rhombohedral Sr2ScIn3O8 (R-3m), on the lattice of Sr2In3GaO8 by hybrid DFT (HSE06) => nearest-neighbor distance averaged over all atoms 2.172 Å, average distance from the Sc site to its 6 nearest neighbors 2.128 Å
hexagonal CaZnSi (P-6m2) by WC => D(E) averaged from about 0.2 eV below to about 0.2 eV above EF 0.426 states/eV per atom, ⟨vF⟩ 4.894 10⁵ m/s
monoclinic Cs4IrS4 (C2/m) by optB88-vdW (remark: not the ground state; doubtful: it includes the strain energy of another functional's geometry) => formation energy -0.95 eV atom⁻¹
PbGeSeO6 (P312) by DFT (r2SCAN) => volume per atom 12.8 Å³ per atom
tetragonal Gd2Ni2In (P4/mbm) by PET-OMat-S (machine-learned potential) => arithmetic mean of the Voigt and Reuss shear moduli 32.03 GPa, modulus of elasticity (Hill average) 84.40 GPa, C11 115.9 GPa, C12 57.25 GPa, C13 61.01 GPa, C33 104.3 GPa
monoclinic Al4N2PAs (Cm) by MS-B86bl (remark: doubtful: it includes the strain energy of another functional's geometry) => formation energy -0.56 eV atom⁻¹
trigonal ScCsSe2O8 (P-3m1) by MACE-MPA-0 (machine-learned potential) => volume per atom 19.9 Å³ per atom
monoclinic In3PAsSb (Pm) by PET-MAD-S 1.6+D3(BJ) (machine-learned potential) => arithmetic mean of the Voigt and Reuss shear moduli 24.61 GPa, modulus of elasticity (Hill average) 64.30 GPa, Voigt-Reuss-Hill Poisson ratio ν_VRH 0.307, Vickers hardness (empirical model) 3.716 GPa, longitudinal sound speed in the polycrystalline material 4.020 km/s, polycrystalline shear wave velocity 2.123 km/s